Computed values

crystal & symmetry & functional & result \\
\hline
Ne & No. 225 & r2SCAN+rVV10 shifted to the HSE06 gap & refractive index n (λ → ∞) 1.16; electronic dielectric constant 1.34; refractive index at a wavelength of 589 nm 1.16; Abbe coefficient 270; direct absorption onset at α = 1 μm⁻¹ 14.92 eV; calculated blueshift of the absorption onset from the bandgap 0.00 eV \\
Ni₅La₉O₁₉ & No. 42 & r2SCAN+U shifted to the HSE06 gap & refractive index n (λ → ∞) 2.23; electronic dielectric constant 4.97; refractive index at a wavelength of 589 nm 2.52; optical birefringence (λ → ∞) 0.173; Δn(589 nm) 0.598; direct absorption onset at α = 1 μm⁻¹ 1.72 eV \\
Nd(HSeO₃)(SeO₃)·2H₂O & No. 19 & r2SCAN+rVV10 shifted to the HSE06 gap & refractive index n (λ → ∞) 1.72; electronic dielectric constant 2.97; refractive index at a wavelength of 589 nm 1.75; optical birefringence (λ → ∞) 0.039; Δn(589 nm) 0.042; Abbe coefficient 45 \\
Sm(OH)2F & P21/m & r2SCAN shifted to the HSE06 gap & refractive index n (λ → ∞) 1.67; electronic dielectric constant 2.80; refractive index at a wavelength of 589 nm 1.69; optical birefringence (λ → ∞) 0.009; Δn(589 nm) 0.011; Abbe coefficient 68 \\
RhKCs₂I₆ & No. 225 & r2SCAN+rVV10 shifted to the HSE06 gap & refractive index n (λ → ∞) 2.10; electronic dielectric constant 4.39; refractive index at a wavelength of 589 nm 2.33; direct absorption onset at α = 1 μm⁻¹ 2.45 eV; calculated blueshift of the absorption onset from the bandgap 0.52 eV; direct absorption onset at α = 10 μm⁻¹ 2.64 eV \\
BiRaKTeO₆ & No. 129 & r2SCAN shifted to the HSE06 gap & refractive index n (λ → ∞) 2.10; electronic dielectric constant 4.41; refractive index at a wavelength of 589 nm 2.18; optical birefringence (λ → ∞) 0.013; Δn(589 nm) 0.016; direct absorption onset at α = 1 μm⁻¹ 3.81 eV \\
GaCa₃N₃ & No. 176 & r2SCAN shifted to the HSE06 gap & refractive index n (λ → ∞) 2.37; electronic dielectric constant 5.61; refractive index at a wavelength of 589 nm 2.63; optical birefringence (λ → ∞) 0.325; Δn(589 nm) 0.508; direct absorption onset at α = 1 μm⁻¹ 2.28 eV \\
Pu₃PbTl₂O₁₂ & No. 5 & r2SCAN shifted to the HSE06 gap & refractive index n (λ → ∞) 2.32; electronic dielectric constant 5.39; refractive index at a wavelength of 589 nm 2.51; optical birefringence (λ → ∞) 0.075; Δn(589 nm) 0.158; direct absorption onset at α = 1 μm⁻¹ 2.49 eV \\